compound; case; functional; remark; E_B(Zr 3d5/2) (adsorbate-free surface E_vac = 0, calibrated to one experimental line) [eV]
pristine monoclinic ZrO2(-111); "surface Zr atom (bonded to 6 O, and to O of the adsorbate; 1.3 Å below the adsorbate-free surface's top heavy atom) beside intact adsorbed EtOH, coverage 0.75 per nm²"; r2SCAN ΔSCF on r2SCAN+rVV10 geometries; "its lab check passed, but had no case like this; its calibration, in a metal, may not carry over; less sure for a transition metal in a compound"; 186.78